DFT results

Calculations on α-Hf (+0.5% biaxial strain in the (10-10) plane) with optB88-vdW yield a density of states N(E) averaged over approximately E_F ± 0.2 eV of 0.830 states/eV per atom, a mean magnitude of the group velocity on the Fermi surface of 3.856 10⁵ m/s, an E_strain of 0.753 meV/atom and a mean biaxial stress (tension positive) of 1.113 GPa. With optB88-vdW, we obtain for the Ni-Co-Pd compound Ni₂Co₃Pd in No. 187 (-1.5% biaxial strain in the (11-20) plane, other dimensions held) a calculated E_g of 0.00 eV. With DFT (r2SCAN), we obtain for AlPd3 in Pm-3m an average volume per atom of 14.5 Å3/atom. Calculations on the Ta-Nb-Au compound TaNb₃Au in No. 65 with DFT (r2SCAN) yield a calculated density of 12.25 g/cm³, a mean nearest-neighbour (NN) spacing of 2.810 angstrom, a lattice parameter a of 4.427 angstrom, a b lattice parameter of 23.23 angstrom, a lattice parameter c of 3.461 angstrom and an average nearest-neighbor distance around Ta (CN = 14) of 3.050 angstrom. With DFT (PBEsol), we obtain for Zr₃ZnPtNiAl₃ in No. 174 (remark: without LO-TO splitting) a highest optical phonon frequency at Γ of 354 1/cm. With DFT (r2SCAN), we obtain for the Ca-Cu-In compound Ca₂Cu₂In in No. 71 a density of states N(E) averaged over approximately E_F ± 0.2 eV of 0.395 states/eV per atom, a direction-averaged Drude plasma frequency of 4.320 eV and a (ρλ)_avg over directions of 18.65 10⁻¹⁶ Ω m². Calculations on HgGeF₆ in No. 148 with PBEsol+D3 yield an enthalpy of formation of -2.17 eV per atom. Calculations on RbGeSbBr₆ in No. 149 (+2% uniaxial strain along [0001], other dimensions held) with SevenNet-l3i5 (machine-learned potential) yield an E_strain of 0.424 meV/atom and a uniaxial normal stress (compression negative) of 0.159 GPa. With r²SCAN+rVV10, we obtain for magnesium lanthanum nickel silicide (MgLaNiSi₂) in No. 119 an enthalpy of formation of -0.60 eV per atom. With SevenNet-0 (machine-learned potential), we obtain for CoNiP in P4/nmm an average volume per atom of 11.4 Å3/atom. With PET-OMAD-S (machine-learned potential), we obtain for the Li-V-Pd compound LiVPd₂ in No. 123 a G_VRH of 58.98 GPa, an E_VRH of 147.6 GPa, an elastic stiffness c11 of 224.8 GPa, an elastic stiffness c12 of 64.69 GPa, an elastic stiffness c13 of 69.92 GPa and an elastic stiffness c33 of 99.49 GPa. Calculations on potassium calcium bismuth arsenide (K₂Ca₂BiAs) in No. 99 (+1.5% biaxial strain in the (001) plane, other dimensions held) with r²SCAN+D3(BJ)-ATM yield a ⟨ε_∞⟩ of 5.777 and a mean long-wavelength refractive index of 2.404. With DFT (PBEsol), we obtain for ZrTiPSe₂ in No. 10 (remark: doubtful: it includes the strain energy of another functional's geometry) a mixing enthalpy with respect to R3̄m Ti₂PSe₂ and R3̄m Zr₂PSe₂ of 27.95 meV/atom. Calculations on the Zr-Nb-Pd compound Zr₃NbPd₈ in No. 12 with DFT (r2SCAN) yield an average volume per atom of 16.8 Å3/atom. With PET-OMat-S (machine-learned potential), we obtain for AgIn₃Ga₂S₄Se₄ in No. 81 a B_0 of 30 GPa. Calculations on the Y-Ni-Ag compound YNiAg in No. 63 with DFT (PBEsol) yield an enthalpy of formation of -0.32 eV per atom. With hybrid DFT (HSE06), we obtain for sodium lithium tantalum sulfide (Na₂LiTaS₄) in No. 111 (+2% uniaxial strain along [100], other dimensions held) a mean nearest-neighbour (NN) spacing of 2.454 angstrom, a d_min(Li–first shell) of 2.509 angstrom and a distance from Li to its farthest first-shell neighbor of 2.509 angstrom. With AM05, we obtain for TiGe₃C₄ in No. 160 an enthalpy of formation of 0.34 eV per atom. Calculations on CsCd₂BO₃Cl₂ in No. 155 with LDA+U yield a hole effective mass (harmonic mean over directions) of 2.095 m₀. Calculations on ZnPt in Pm-3m with DFT (LDA) yield a density of states N(E) averaged over approximately E_F ± 0.2 eV of 0.450 states/eV per atom. With hybrid DFT (HSE06), we obtain for ordered FrMnBr₀.₅Cl₂.₅ in No. 38 (+1.6% uniaxial strain along [100]) (remark: not the ground state) an average volume per atom of 32.3 Å3/atom. With PET-MAD-S 1.6 (machine-learned potential), we obtain for TiV2 in I4/mmm a lowest Γ-point phonon frequency excluding acoustic modes (imaginary reported as negative) of 199.4 1/cm. With AM05, we obtain for ordered Cd₀.₂₅Zn₀.₇₅Se₀.₅Te₀.₅ in No. 8 an electron effective mass m* of 0.08 m₀. With DFT (PBEsol), we obtain for TiNbSi₄C₆ in No. 25 a B_0 of 206 GPa.